At the hybrid DFT (HSE06) level, an oxygen interstitial (O_{i}) in β-Si3N4 (space group P63/m) (charge -1, spin 1/2, about Cs symmetry, nucleus: O with 1 Si at 1.76 Å, part of the defect and with the most spin) (remark: this charge is never the stable one) shows a p-orbital spin population in the atom's PAW sphere of 0.644 electrons. At the hybrid DFT (HSE06) level, Mg on Si's site next to a vacancy of O in alpha-quartz SiO2 (space group P3221) (charge +1, spin 1/2, about C1 symmetry, nucleus: O with 1 Si at 1.57 Å and 1 Mg at 1.80 Å, 2.82 Å from the atom with the most spin) (remark: HSE06, which gave the structure, may spread the hole too far) shows a p-orbital spin population in the atom's PAW sphere of 0.045 electrons. At the hybrid DFT (HSE06) level, a germanium–hydrogen defect pair (Ge_{Al}–H_{i}) in alpha-Al2O3 (charge -1, spin 1/2, about C3 symmetry, nucleus: O with 4 Al at 1.88 to 1.99 Å and 1 H at 2.05 Å, 3.1 Å from the atom with the most spin, mean of 3 alike) shows a p-orbital spin population in the atom's PAW sphere of 0.007 electrons. At the hybrid DFT (HSE06) level, a molybdenum interstitial (Mo_{i}) in m-HfO2 (charge -3, spin 1/2, about C1 symmetry, nucleus: O with 4 Hf at 2.11 to 2.25 Å, 3.63 Å from the atom with the most spin) (remark: this charge is never the stable one) shows a p-orbital spin population in the atom's PAW sphere of 0.009 electrons.